Compound & Case & Functional & Remark & Result \\
\hline
amorphous-phase Ga2O3 & Ga atom (neighbours O at 1.82, 1.83, 1.85 and 1.85 Å; nearest metal Ga at 2.96 Å; 2.15 Å from the defect) at an O vacancy with one H 3.4 Å away (charge 0; as H on metal; the missing O was bonded to 3 Ga; the metals nearest to the vacant site are Ga at 2.2 Å, Ga at 2.4 Å, Ga at 2.6 Å, Ga at 3.1 Å and Ga at 3.3 Å) & r²SCAN & a learned potential made the glass; this form is never the stable one in HSE06 & net s spin on the atom (in its PAW sphere) -0.001 electrons; net p spin on the atom (in its PAW sphere) -0.001 electrons; net d spin on the atom (in its PAW sphere) 0.000 electrons \\
amorphous oxide of Ga and Zn in the atomic ratio 2:1 & O atom (neighbours Ga at 1.80 Å (which has 4 O), Ga at 1.94 Å (5 O), Ga at 1.97 Å (3 O); 2.9 Å from the defect) at an O vacancy with one H 3.0 Å away (charge 0; as H on metal; the missing O was bonded to 2 Ga and 2 Zn; the metals nearest to the vacant site are Ga at 1.9 Å, Zn at 2.1 Å, Ga at 2.1 Å, Zn at 3.2 Å and Ga at 3.2 Å) & LAK on r2SCAN geometries & a learned potential made the glass; this form is never the stable one in HSE06 & net s spin on the atom (in its PAW sphere) 0.004 electrons; net p spin on the atom (in its PAW sphere) 0.048 electrons \\
amorphous oxide of In and Ga in the atomic ratio 1:2 & Ga atom (neighbours O at 1.82, 1.88 and 1.98 Å; H at 2.13 Å; nearest metal Ga at 3.06 Å; 1.82 Å from the defect) with the most spin in its sphere at an O vacancy holding one H (charge 0; as H on metal; the missing O was bonded to 1 In and 2 Ga; nearest metals Ga at 1.8 Å, Ga at 1.9 Å, In at 2.5 Å, In at 3.3 Å and Ga at 3.4 Å) & LAK on r2SCAN geometries & a learned potential made the glass; this form is never the stable one in HSE06 & net s spin on the atom (in its PAW sphere) 0.119 electrons; net p spin on the atom (in its PAW sphere) 0.094 electrons; net d spin on the atom (in its PAW sphere) 0.004 electrons \\
amorphous multicomponent oxide with In, Ga and Zn cations in a mole ratio of 2:3:1 & O atom (neighbours Ga at 1.89 Å (which has 4 O), Zn at 1.98 Å (4 O), In at 2.13 Å (4 O), Ga at 2.18 Å (5 O); 3.51 Å from the defect) at an O vacancy holding one H (charge 0; as H on metal; the missing O was bonded to 2 In and 2 Ga; nearest metals Ga at 2.0 Å, In at 2.1 Å, Ga at 2.2 Å, In at 2.2 Å and Zn at 3.4 Å) & r²SCAN & a learned potential made the glass; it may ionize in a larger cell; this form is never the stable one in HSE06 & net s spin on the atom (in its PAW sphere) 0.009 electrons; net p spin on the atom (in its PAW sphere) 0.044 electrons \\
amorphous multicomponent oxide with In, Ga and Zn cations in a mole ratio of 2:1:1 & O atom (neighbours Ga at 1.91 Å (which has 4 O), Zn at 1.99 Å (4 O), Zn at 2.06 Å (4 O), In at 2.27 Å (5 O); 2.94 Å from the defect) at an O vacancy with one H 2.0 Å away (charge 0; as H on metal; the missing O was bonded to 2 In and 2 Zn; the metals nearest to the vacant site are In at 2.1 Å, In at 2.2 Å, Zn at 2.2 Å, Zn at 2.4 Å and Zn at 3.4 Å) & LAK on r2SCAN geometries & a learned potential made the glass; it may ionize in a larger cell; this form is never the stable one in HSE06 & net s spin on the atom (in its PAW sphere) 0.008 electrons; net p spin on the atom (in its PAW sphere) 0.046 electrons \\
amorphous multicomponent oxide with In, Ga and Zn cations in a mole ratio of 10:1:1 & In atom (neighbours O at 2.06, 2.07, 2.12, 2.16 and 2.17 Å; nearest metal In at 3.14 Å; 4.66 Å from the defect) at an O vacancy holding one H (charge 0; as H on metal; the missing O was bonded to 3 In and 1 Ga; nearest metals Ga at 1.8 Å, In at 2.3 Å, In at 2.5 Å, In at 2.8 Å and In at 3.5 Å) & LAK on r2SCAN geometries & a learned potential made the glass; it may ionize in a larger cell; this form is never the stable one in HSE06 & net s spin on the atom (in its PAW sphere) 0.003 electrons; net p spin on the atom (in its PAW sphere) 0.003 electrons; net d spin on the atom (in its PAW sphere) 0.001 electrons \\
amorphous multicomponent oxide with In, Ga and Zn cations in a mole ratio of 5:1:3 & O atom (neighbours In at 2.09 Å (which has 5 O), In at 2.09 Å (4 O), In at 2.20 Å (6 O), Zn at 2.21 Å (5 O); 2.74 Å from the defect) at an O vacancy with one H 2.3 Å away (charge 0; as H on metal; the missing O was bonded to 3 In and 1 Zn; the metals nearest to the vacant site are In at 1.9 Å, In at 2.0 Å, In at 2.7 Å, Zn at 2.7 Å and In at 3.4 Å) & LAK on r2SCAN geometries & a learned potential made the glass; the structure isn't a minimum in HSE06; this form is never the stable one in HSE06 & net s spin on the atom (in its PAW sphere) 0.004 electrons; net p spin on the atom (in its PAW sphere) 0.051 electrons \\
amorphous-phase InGaZnO4 & O atom (neighbours Ga at 1.87 Å (which has 3 O), In at 2.04 Å (5 O), In at 2.27 Å (5 O), Zn at 2.31 Å (4 O); 2.82 Å from the defect) at an O vacancy holding one H (charge 0; as H on metal; the missing O was bonded to 3 In and 1 Zn; nearest metals Zn at 1.8 Å, In at 2.2 Å, In at 2.4 Å, In at 2.6 Å and Zn at 3.0 Å) & LAK on r2SCAN geometries & a learned potential made the glass; it may ionize in a larger cell; this form is never the stable one in HSE06 & net s spin on the atom (in its PAW sphere) 0.009 electrons; net p spin on the atom (in its PAW sphere) 0.073 electrons \\
amorphous oxide of Ga and Zn in the atomic ratio 1:5 & O atom (neighbours Ga at 1.86 Å (which has 4 O), Zn at 1.99 Å (4 O), Zn at 1.99 Å (2 O), Zn at 2.14 Å (5 O); 3.02 Å from the defect) at an O vacancy holding one H (charge 0; as H on metal; the missing O was bonded to 2 Ga and 1 Zn; nearest metals Ga at 1.7 Å, Zn at 2.0 Å, Ga at 2.9 Å, Zn at 3.0 Å and Zn at 3.3 Å) & LAK on r2SCAN geometries & a learned potential made the glass; it may ionize in a larger cell; this form is never the stable one in HSE06 & net s spin on the atom (in its PAW sphere) 0.007 electrons; net p spin on the atom (in its PAW sphere) 0.036 electrons \\
amorphous Ga-Zn oxide (Ga:Zn = 5:1) & H atom (neighbours Ga at 1.71 Å (which has 4 O), Zn at 1.74 Å (3 O); nearest O at 2.61 and 2.64 Å) at an O vacancy holding one H (charge 0; as H on metal; the missing O was bonded to 2 Ga and 1 Zn; nearest metals Ga at 1.8 Å, Zn at 2.0 Å, Ga at 2.2 Å, Ga at 2.6 Å and Ga at 2.8 Å) & r²SCAN & a learned potential made the glass; it may ionize in a larger cell; this form is never the stable one in HSE06 & net s spin on the atom (in its PAW sphere) 0.028 electrons \\
amorphous multicomponent oxide with In, Ga and Zn cations in a mole ratio of 1:3:2 & H atom (neighbours In at 1.73 Å (which has 5 O), In at 2.03 Å (5 O), Ga at 2.16 Å (5 O); nearest O at 2.41 and 2.46 Å) at an O vacancy with one H 4.2 Å away (charge 0; as H on metal; the missing O was bonded to 2 In and 1 Ga; the metals nearest to the vacant site are Ga at 1.9 Å, Zn at 1.9 Å, Zn at 2.3 Å, In at 3.1 Å and Ga at 3.8 Å) & LAK on r2SCAN geometries & a learned potential made the glass; this form is never the stable one in HSE06 & net s spin on the atom (in its PAW sphere) 0.001 electrons \\
amorphous In-Zn oxide (In:Zn = 2:1) & O atom (neighbours In at 2.10 Å (which has 6 O), In at 2.11 Å (6 O), Zn at 2.14 Å (5 O), In at 2.18 Å (4 O); 2.85 Å from the defect) at an O vacancy holding one H (charge 0; as H on metal; the missing O was bonded to 2 In and 1 Zn; nearest metals In at 2.1 Å, In at 2.2 Å, Zn at 2.8 Å, In at 3.5 Å and Zn at 3.7 Å) & HSE06 on r2SCAN geometries & a learned potential made the glass; it may ionize in a larger cell; this form is never the stable one in HSE06 & net s spin on the atom (in its PAW sphere) 0.009 electrons; net p spin on the atom (in its PAW sphere) 0.059 electrons \\
amorphous oxide of In and Ga in the atomic ratio 1:1 & In atom (neighbours O at 2.05, 2.15 and 2.30 Å; nearest metal Ga at 3.18 Å; 3.12 Å from the defect) with the most spin in its sphere at an O vacancy holding one H (charge 0; as H on metal; the missing O was bonded to 3 In and 1 Ga; nearest metals Ga at 2.1 Å, In at 2.5 Å, In at 2.7 Å, In at 3.2 Å and In at 3.2 Å) & r²SCAN & a learned potential made the glass; this form is never the stable one in HSE06 & net s spin on the atom (in its PAW sphere) 0.220 electrons; net p spin on the atom (in its PAW sphere) 0.107 electrons; net d spin on the atom (in its PAW sphere) -0.005 electrons \\
amorphous multicomponent oxide with In, Ga and Zn cations in a mole ratio of 3:1:1 & O atom (neighbours Ga at 1.84 Å (which has 4 O), Ga at 1.85 Å (3 O), Zn at 1.94 Å (4 O); 5.02 Å from the defect) at an O vacancy holding one H (charge 0; as H on metal; the missing O was bonded to 2 In and 2 Zn; nearest metals Zn at 1.8 Å, In at 2.1 Å, Zn at 2.5 Å, In at 2.5 Å and Zn at 3.7 Å) & HSE06 on r2SCAN geometries & a learned potential made the glass; it may ionize in a larger cell; this form is never the stable one in HSE06 & net s spin on the atom (in its PAW sphere) 0.011 electrons; net p spin on the atom (in its PAW sphere) 0.039 electrons \\
amorphous In-Ga-Zn oxide (In:Ga:Zn = 2:1:2) & In atom (neighbours O at 2.11, 2.11, 2.12, 2.21 and 2.24 Å; nearest metal Ga at 2.97 Å; 4.84 Å from the defect) at an O vacancy with one H 3.3 Å away (charge 0; as H on metal; the missing O was bonded to 1 In, 1 Ga and 1 Zn; the metals nearest to the vacant site are In at 1.7 Å, Zn at 2.1 Å, In at 2.2 Å, Ga at 3.4 Å and In at 3.5 Å) & r²SCAN & a learned potential made the glass; this form is never the stable one in HSE06 & net s spin on the atom (in its PAW sphere) 0.002 electrons; net p spin on the atom (in its PAW sphere) 0.001 electrons; net d spin on the atom (in its PAW sphere) 0.001 electrons \\
amorphous In-Ga-Zn oxide (In:Ga:Zn = 1:3:6) & H atom (neighbours Ga at 1.55 Å (which has 3 O); nearest O at 2.40 and 2.58 Å) at an O vacancy holding one H (charge 0; as H on metal; the missing O was bonded to 2 Ga and 1 Zn; nearest metals Ga at 1.7 Å, Zn at 2.0 Å, Ga at 2.3 Å, Zn at 3.2 Å and Ga at 3.3 Å) & r²SCAN & a learned potential made the glass; this form is never the stable one in HSE06 & net s spin on the atom (in its PAW sphere) 0.001 electrons \\
amorphous Ga-Zn oxide (Ga:Zn = 1:1) & Zn atom (neighbours O at 1.95, 1.95 and 2.04 Å; H at 1.58 Å; nearest metal Ga at 2.71 Å; 1.58 Å from the defect) at an O vacancy holding one H (charge 0; as H on metal; the missing O was bonded to 1 Ga and 3 Zn; nearest metals Zn at 1.8 Å, Ga at 1.9 Å, Zn at 1.9 Å, Zn at 2.0 Å and Zn at 3.7 Å) & LAK on r2SCAN geometries & a learned potential made the glass; it may ionize in a larger cell; this form is never the stable one in HSE06 & net s spin on the atom (in its PAW sphere) 0.011 electrons; net p spin on the atom (in its PAW sphere) 0.012 electrons; net d spin on the atom (in its PAW sphere) 0.005 electrons \\
amorphous multicomponent oxide with In, Ga and Zn cations in a mole ratio of 4:1:1 & Zn atom (neighbours O at 1.88, 1.90 and 2.05 Å; nearest metal In at 2.90 Å; 1.92 Å from the defect) at an O vacancy with one H 3.5 Å away (charge 0; as H on metal; the missing O was bonded to 2 In, 1 Ga and 1 Zn; the metals nearest to the vacant site are Zn at 1.9 Å, In at 1.9 Å, Zn at 2.7 Å, In at 2.7 Å and In at 3.5 Å) & r²SCAN & a learned potential made the glass; it may ionize in a larger cell; this form is never the stable one in HSE06 & net s spin on the atom (in its PAW sphere) 0.046 electrons; net p spin on the atom (in its PAW sphere) 0.050 electrons; net d spin on the atom (in its PAW sphere) 0.008 electrons \\
amorphous multicomponent oxide with In, Ga and Zn cations in a mole ratio of 1:1:4 & Zn atom (neighbours O at 1.93, 1.95, 1.96 and 2.04 Å; nearest metal Zn at 2.82 Å; 4.26 Å from the defect) at an O vacancy (charge +1; the missing O was bonded to 4 Zn; nearest metals Zn at 1.8 Å, Zn at 2.1 Å, Zn at 3.1 Å, Zn at 3.2 Å and In at 3.4 Å) & HSE06 on r2SCAN geometries & a learned potential made the glass; it may ionize in a larger cell; this form is never the stable one in HSE06 & net s spin on the atom (in its PAW sphere) 0.002 electrons; net p spin on the atom (in its PAW sphere) 0.001 electrons; net d spin on the atom (in its PAW sphere) 0.001 electrons \\
amorphous multicomponent oxide with In, Ga and Zn cations in a mole ratio of 4:2:3 & In atom (neighbours O at 2.09, 2.10, 2.11, 2.13 and 2.21 Å; nearest metal Zn at 2.97 Å; 5.12 Å from the defect) at an O vacancy holding one H (charge 0; as H on metal; the missing O was bonded to 1 In, 1 Ga and 2 Zn; nearest metals Zn at 1.8 Å, Ga at 1.9 Å, Zn at 2.1 Å, In at 2.6 Å and Zn at 3.3 Å) & HSE06 on r2SCAN geometries & a learned potential made the glass; it may ionize in a larger cell; this form is never the stable one in HSE06 & net s spin on the atom (in its PAW sphere) 0.007 electrons; net p spin on the atom (in its PAW sphere) 0.002 electrons; net d spin on the atom (in its PAW sphere) 0.001 electrons \\
amorphous multicomponent oxide with In, Ga and Zn cations in a mole ratio of 1:2:1 & O atom (neighbours Ga at 1.86 Å (which has 4 O), Ga at 1.92 Å (3 O), Ga at 1.93 Å (4 O); 2.87 Å from the defect) at an O vacancy holding one H (charge 0; as H on metal; the missing O was bonded to 1 In and 2 Ga; nearest metals Ga at 1.8 Å, Ga at 2.3 Å, Ga at 3.1 Å, In at 3.4 Å and Ga at 3.5 Å) & LAK on r2SCAN geometries & a learned potential made the glass; this form is never the stable one in HSE06 & net s spin on the atom (in its PAW sphere) 0.008 electrons; net p spin on the atom (in its PAW sphere) 0.051 electrons \\
amorphous In-Ga-Zn oxide (In:Ga:Zn = 5:1:6) & O atom (neighbours Ga at 1.97 Å (which has 5 O), Zn at 2.01 Å (4 O), In at 2.19 Å (4 O), In at 2.27 Å (4 O); 2.77 Å from the defect) at an O vacancy with one H 3.5 Å away (charge 0; as H on metal; the missing O was bonded to 3 In; the metals nearest to the vacant site are In at 2.0 Å, In at 2.3 Å, In at 2.5 Å, In at 2.8 Å and Zn at 3.4 Å) & LAK on r2SCAN geometries & a learned potential made the glass; it may ionize in a larger cell; this form is never the stable one in HSE06 & net s spin on the atom (in its PAW sphere) 0.006 electrons; net p spin on the atom (in its PAW sphere) 0.061 electrons \\
amorphous oxide of Ga and Zn in the atomic ratio 1:2 & O atom (neighbours Ga at 1.86 Å (which has 4 O), Ga at 1.98 Å (5 O), Zn at 2.02 Å (3 O); 2.98 Å from the defect) at an O vacancy holding one H (charge 0; as H on metal; the missing O was bonded to 1 Ga and 3 Zn; nearest metals Ga at 2.0 Å, Zn at 2.0 Å, Zn at 2.3 Å, Zn at 2.4 Å and Ga at 3.6 Å) & r²SCAN & a learned potential made the glass; this form is never the stable one in HSE06 & net s spin on the atom (in its PAW sphere) 0.006 electrons; net p spin on the atom (in its PAW sphere) 0.051 electrons \\
amorphous In-Ga oxide (In:Ga = 1:5) & Ga atom (neighbours O at 1.79, 1.88 and 1.90 Å; nearest metal Ga at 2.96 Å; 2.49 Å from the defect) with the most spin in its sphere at an O vacancy holding one H (charge 0; as H on metal; the missing O was bonded to 4 Ga; nearest metals Ga at 1.9 Å, Ga at 2.1 Å, Ga at 2.5 Å, Ga at 2.5 Å and Ga at 2.6 Å) & HSE06 on r2SCAN geometries & a learned potential made the glass; it may ionize in a larger cell; this form is never the stable one in HSE06 & net s spin on the atom (in its PAW sphere) 0.133 electrons; net p spin on the atom (in its PAW sphere) 0.119 electrons; net d spin on the atom (in its PAW sphere) 0.012 electrons \\